Calculated properties

Ti₄SnC₂S (P-6m2) | DFT (r2SCAN) | average Bader volume of Ti: 9.3 Å3 | average Bader volume of Sn: 26.1 Å3 | average Bader volume of C: 13.7 Å3 | average Bader volume of S: 18.7 Å3
V₃MnGa (C2/m) | DFT (r2SCAN) | average Bader volume of V: 12.4 Å3 | average Bader volume of Mn: 14.5 Å3 | average Bader volume of Ga: 16.8 Å3
LiInSnCl₄ (P2₁/m) | r²SCAN+rVV10 | average Bader volume of Li: 3.5 Å3 | average Bader volume of In: 30.7 Å3 | average Bader volume of Sn: 25.9 Å3 | average Bader volume of Cl: 33.0 Å3
Ni₃Ir (Pnma) | DFT (r2SCAN) | average Bader volume of Ni: 10.4 Å3 | average Bader volume of Ir: 15.6 Å3
FrSeF₆ (R-3m) | DFT (r2SCAN) | average Bader volume of Fr: 40.8 Å3 | average Bader volume of Se: 7.4 Å3 | average Bader volume of F: 17.2 Å3
Ba₂SrReO₆ (R-3) | DFT (r2SCAN) | average Bader volume of Ba: 23.8 Å3 | average Bader volume of Sr: 15.3 Å3 | average Bader volume of Re: 9.2 Å3 | average Bader volume of O: 14.1 Å3
ScC (Pnma) | DFT (r2SCAN) | average Bader volume of Sc: 10.1 Å3 | average Bader volume of C: 14.8 Å3
FeSiB (C2/m) | DFT (r2SCAN) | average Bader volume of Fe: 10.2 Å3 | average Bader volume of Si: 10.8 Å3 | average Bader volume of B: 9.0 Å3
Y₂MgCu₃Ge₄ (P-4m2) | DFT (r2SCAN) | average Bader volume of Y: 16.1 Å3 | average Bader volume of Mg: 5.8 Å3 | average Bader volume of Cu: 15.9 Å3 | average Bader volume of Ge: 22.8 Å3
Hf₄Ni₃As₈ (P-4m2) | DFT (r2SCAN) | average Bader volume of Hf: 13.5 Å3 | average Bader volume of Ni: 12.0 Å3 | average Bader volume of As: 20.1 Å3
Y2ZrCu4Si4 (Immm) | DFT (r2SCAN) | average Bader volume of Y: 14.1 Å3 | average Bader volume of Zr: 15.4 Å3 | average Bader volume of Cu: 13.9 Å3 | average Bader volume of Si: 19.3 Å3
BaMgAlSi₂ (I-4m2) | DFT (r2SCAN) | average Bader volume of Ba: 26.1 Å3 | average Bader volume of Mg: 6.6 Å3 | average Bader volume of Al: 13.6 Å3 | average Bader volume of Si: 33.3 Å3
Y₃NiSn₅ (P-62m) | DFT (r2SCAN) | average Bader volume of Y: 17.5 Å3 | average Bader volume of Ni: 16.7 Å3 | average Bader volume of Sn: 30.1 Å3
V5Si (Cmmm) | DFT (r2SCAN) | average Bader volume of V: 12.2 Å3 | average Bader volume of Si: 17.3 Å3
Cs2KLaF6 (P21/c) | DFT (r2SCAN) | average Bader volume of Cs: 37.6 Å3 | average Bader volume of K: 19.3 Å3 | average Bader volume of La: 18.8 Å3 | average Bader volume of F: 18.9 Å3
Ba₃Cr₂O₆ (R-3c) | r²SCAN+U | average Bader volume of Ba: 22.2 Å3 | average Bader volume of Cr: 8.4 Å3 | average Bader volume of O: 13.2 Å3
Nb₃Fe₈Al (P3m1) | DFT (r2SCAN) | average Bader volume of Nb: 14.9 Å3 | average Bader volume of Fe: 13.1 Å3 | average Bader volume of Al: 10.8 Å3
C₉H₄MnN₂O₄ (P2₁/c) | r²SCAN+rVV10 | average Bader volume of Mn: 11.8 Å3 | average Bader volume of C: 8.5 Å3 | average Bader volume of O: 15.6 Å3 | average Bader volume of N: 14.6 Å3 | average Bader volume of H: 4.5 Å3
Mn(SO4)2·2H2O (P-1) | r²SCAN+U+rVV10 | average Bader volume of Mn: 6.7 Å3 | average Bader volume of H: 1.4 Å3 | average Bader volume of S: 3.5 Å3 | average Bader volume of O: 14.6 Å3
Pd3Pt4In2 (C2/m) | DFT (r2SCAN) | average Bader volume of Pd: 15.3 Å3 | average Bader volume of Pt: 17.8 Å3 | average Bader volume of In: 13.5 Å3
Ti₄Zn₃Al (Pmmm) | DFT (r2SCAN) | average Bader volume of Ti: 12.4 Å3 | average Bader volume of Zn: 18.9 Å3 | average Bader volume of Al: 18.2 Å3
MgCoSi₂O₆ (C2/c) | r²SCAN+U | average Bader volume of Mg: 4.9 Å3 | average Bader volume of Co: 8.9 Å3 | average Bader volume of Si: 2.8 Å3 | average Bader volume of O: 13.8 Å3
C7H6N2O2S (Pna21) | r²SCAN+rVV10 | average Bader volume of C: 10.2 Å3 | average Bader volume of H: 5.1 Å3 | average Bader volume of O: 16.2 Å3 | average Bader volume of N: 11.9 Å3 | average Bader volume of S: 32.2 Å3
Ruddlesden-Popper Ba₂ZrS₄ | r²SCAN+rVV10 | average Bader volume of Ba: 27.8 Å3 | average Bader volume of Zr: 11.8 Å3 | average Bader volume of S: 31.6 Å3
SrGe(AsO4)2 (C2/m) | DFT (r2SCAN) | average Bader volume of Sr: 17.8 Å3 | average Bader volume of Ge: 5.9 Å3 | average Bader volume of As: 7.7 Å3 | average Bader volume of O: 14.7 Å3
C4H6ON2S2 (P-1) | r²SCAN+rVV10 | average Bader volume of C: 8.4 Å3 | average Bader volume of H: 5.9 Å3 | average Bader volume of O: 14.3 Å3 | average Bader volume of N: 13.6 Å3 | average Bader volume of S: 27.7 Å3
CoRh₂Pt₆ (Fmmm) | DFT (r2SCAN) | average Bader volume of Co: 9.7 Å3 | average Bader volume of Rh: 13.5 Å3 | average Bader volume of Pt: 15.8 Å3
Rb2HgZn2Cl6 (P-1) | r²SCAN+rVV10 | average Bader volume of Rb: 28.3 Å3 | average Bader volume of Hg: 41.5 Å3 | average Bader volume of Zn: 11.8 Å3 | average Bader volume of Cl: 33.1 Å3
TaIrGe (F-43m) | DFT (r2SCAN) | average Bader volume of Ta: 14.3 Å3 | average Bader volume of Ir: 22.7 Å3 | average Bader volume of Ge: 16.6 Å3
KSn₂I₅ (I4/mcm) | r²SCAN+rVV10 | average Bader volume of K: 23.0 Å3 | average Bader volume of Sn: 25.4 Å3 | average Bader volume of I: 45.6 Å3
Li₃Np₂TiS₆ (C2/m) | DFT (r2SCAN) | average Bader volume of Li: 3.9 Å3 | average Bader volume of Np: 20.1 Å3 | average Bader volume of Ti: 10.5 Å3 | average Bader volume of S: 29.6 Å3
CsK2ScI6 (R3) | r²SCAN+rVV10 | average Bader volume of Cs: 40.8 Å3 | average Bader volume of K: 23.3 Å3 | average Bader volume of Sc: 11.6 Å3 | average Bader volume of I: 57.0 Å3